First-principles data

r²SCAN run on amorphous oxide with a metal composition of In:Ga:Zn = 1:3:6, Zn atom (bonded to 4 O; 3.24 Å from the defect) at an O vacancy (charge 0; the missing O was bonded to 3 In and 1 Zn; nearest metals In at 2.0 Å, Zn at 2.4 Å, In at 2.5 Å, In at 2.5 Å and In at 3.0 Å) (remark: such values missed their lab check; a learned potential made the glass; it may ionize in a larger cell) finished: C_Q(⁶⁷Zn) = 20.3 MHz, asymmetry ηQ of the quadrupole coupling tensor = 0.44
HSE06 on r2SCAN geometries run on amorphous InZnO_x (In/Zn = 1/5), Zn atom (bonded to 4 O; 2.35 Å from the defect) at interstitial H (charge +1; as a hydroxyl; nearest metals Zn at 2.4 Å, Zn at 2.4 Å, Zn at 2.5 Å, In at 2.7 Å and Zn at 2.7 Å) (remark: such values missed their lab check; a learned potential made the glass) finished: C_Q(⁶⁷Zn) = 13.0 MHz
HSE06 on r2SCAN geometries run on amorphous In-Ga-Zn oxide (In:Ga:Zn = 2:1:3), Zn atom (bonded to 4 O; 3.62 Å from the defect) at an O vacancy holding one H (charge -1; as H on metal; the missing O was bonded to 2 In and 2 Zn; nearest metals Zn at 1.8 Å, Zn at 1.9 Å, In at 2.4 Å, In at 3.1 Å and Zn at 3.5 Å) (remark: such values missed their lab check; a learned potential made the glass; the structure isn't a minimum in HSE06; it may ionize in a larger cell; metals trap two of the electrons, and in HSE06 such forms are almost never as stable as charge +1) finished: C_Q(⁶⁷Zn) = 20.4 MHz
LAK on r2SCAN geometries run on amorphous GaZnO_x (Ga/Zn = 1/5), Zn atom (bonded to 4 O; 3.89 Å from the defect) at an O vacancy (charge +2; the missing O was bonded to 1 Ga and 3 Zn; nearest metals Zn at 1.8 Å, Zn at 2.1 Å, Zn at 2.3 Å, Ga at 2.5 Å and Zn at 3.2 Å) (remark: such values missed their lab check; a learned potential made the glass) finished: C_Q(⁶⁷Zn) = -25.4 MHz